Crystal  Symmetry  System  Method  Result
RbMg₄Sb₃  R3̄m  -  r2SCAN  cell length a 4.739 Å; lattice parameter c 38.85 Å
Ge2Si10H3  -  sheet  PBEsol  cell length a 6.666 Å; thickness between the outermost atoms 13.42 Å
Ni3AgIn2  P-6m2  Si substituting for In (6-fold site), 1 in 12  r2SCAN  cell length a 5.087 Å; lattice parameter c 4.379 Å; mean dopant–neighbour distance over the 6 closest atoms 2.403 Å; ΔV_atom/V_atom -1.364 %
RuAl2  Fddd  Sb substituting for Ru, 1 in 8  r2SCAN  cell length a 4.709 Å; lattice parameter b 8.141 Å; lattice parameter c 9.035 Å; mean dopant–neighbour distance over the 10 closest atoms 2.780 Å; ΔV_atom/V_atom 5.011 %
Cd₃ZnS₃Se  Cm  indium on the zinc site (In_Zn), 1 out of 4  r2SCAN  cell length a 15.30 Å; lattice parameter b 4.165 Å; lattice parameter c 7.162 Å; mean dopant–neighbour distance over the 4 closest atoms 2.624 Å; ΔV_atom/V_atom 2.518 %
Na₂ZnGe₂Se₆  Fmmm  -  HSE06  cell length a 11.21 Å; lattice parameter b 11.21 Å; lattice parameter c 18.95 Å
MgPt₅P  P4/mmm  carbon on the phosphorus site (C_P), 1 out of 4  r2SCAN  cell length a 3.899 Å; lattice parameter c 6.960 Å; mean dopant–neighbour distance over the 8 closest atoms 2.440 Å; ΔV_atom/V_atom -0.588 %
Ag₃NbSe₃Te  R3m  -  HSE06  cell length a 9.077 Å; lattice parameter c 10.60 Å; crystal density 5.146 g cm⁻³; average nearest-neighbor distance ⟨d_NN⟩ 2.547 Å; mean interatomic distance between niobium and its 10 nearest neighbouring atoms 2.900 Å